Computed values

- Cd1 S1 Se1 Zn1 (R3m, no. 160), at 300 K: r2SCAN κL ∥ a (within one 100 nm grain) 3.0 W/m·K, lattice thermal conductivity κL of an individual 100 nm crystallite along the b axis 3.0 W/m·K, phonon thermal conductivity in the c direction inside one 100 nm grain 2.5 W/m·K
- K1 La1 P2 S6 (P21/c, no. 14), at 600 K: r2SCAN κL ∥ a (within one 100 nm grain) 0.34 W/m·K, lattice thermal conductivity κL of an individual 100 nm crystallite along the b axis 0.65 W/m·K, phonon thermal conductivity in the c direction inside one 100 nm grain 0.80 W/m·K
- Ag2 Co1 Cr2 S6 (C2/m, no. 12), at 600 K: r2SCAN (remark: metallic, and in good metals electrons carry most of the heat; the lattice part leaves out scattering by electrons, so may be too high) κL ∥ a (within one 100 nm grain) 2.6 W/m·K, lattice thermal conductivity κL of an individual 100 nm crystallite along the b axis 2.6 W/m·K, phonon thermal conductivity in the c direction inside one 100 nm grain 2.3 W/m·K
- F1 S1 Tb1 (P4/nmm, no. 129), at 600 K: r2SCAN κL ∥ a (within one 100 nm grain) 2.3 W/m·K, lattice thermal conductivity κL of an individual 100 nm crystallite along the b axis 2.3 W/m·K, phonon thermal conductivity in the c direction inside one 100 nm grain 1.8 W/m·K
- Br4 I3 Nb3 Se1 (P3m1, no. 156), at 600 K: r²SCAN+rVV10 κL ∥ a (within one 100 nm grain) 1.5 W/m·K, lattice thermal conductivity κL of an individual 100 nm crystallite along the b axis 1.5 W/m·K, phonon thermal conductivity in the c direction inside one 100 nm grain 0.33 W/m·K
- As1 O4 V1 (P21/c, no. 14), at 300 K: r2SCAN κL ∥ a (within one 100 nm grain) 1.9 W/m·K, lattice thermal conductivity κL of an individual 100 nm crystallite along the b axis 1.6 W/m·K, phonon thermal conductivity in the c direction inside one 100 nm grain 1.1 W/m·K
- Ni3TeO6 (R3), at 300 K: r²SCAN+U κL ∥ a (within one 100 nm grain) 7.3 W/m·K, lattice thermal conductivity κL of an individual 100 nm crystallite along the b axis 7.3 W/m·K, phonon thermal conductivity in the c direction inside one 100 nm grain 7.0 W/m·K
- Co1 S1 Sn1 (P21/c, no. 14), at 300 K: r2SCAN κL ∥ a (within one 100 nm grain) 5.2 W/m·K, lattice thermal conductivity κL of an individual 100 nm crystallite along the b axis 5.5 W/m·K, phonon thermal conductivity in the c direction inside one 100 nm grain 5.5 W/m·K
- Mn1 O8 P2 Sn1 (P21/m, no. 11), at 300 K: r²SCAN+U κL ∥ a (within one 100 nm grain) 3.4 W/m·K, lattice thermal conductivity κL of an individual 100 nm crystallite along the b axis 3.9 W/m·K, phonon thermal conductivity in the c direction inside one 100 nm grain 2.8 W/m·K
- Cu1 In1 Se4 Sn1 (I-4, no. 82), at 300 K: r²SCAN+rVV10 κL ∥ a (within one 100 nm grain) 2.0 W/m·K, lattice thermal conductivity κL of an individual 100 nm crystallite along the b axis 2.0 W/m·K, phonon thermal conductivity in the c direction inside one 100 nm grain 2.8 W/m·K
- Fe2 Ge1 O4 (I41/a, no. 88), at 300 K: r²SCAN+U κL ∥ a (within one 100 nm grain) 8.7 W/m·K, lattice thermal conductivity κL of an individual 100 nm crystallite along the b axis 8.7 W/m·K, phonon thermal conductivity in the c direction inside one 100 nm grain 8.2 W/m·K
- Hf1 O4 Zr1 (I41md, no. 109), at 600 K: r2SCAN κL ∥ a (within one 100 nm grain) 4.7 W/m·K, lattice thermal conductivity κL of an individual 100 nm crystallite along the b axis 4.7 W/m·K, phonon thermal conductivity in the c direction inside one 100 nm grain 6.5 W/m·K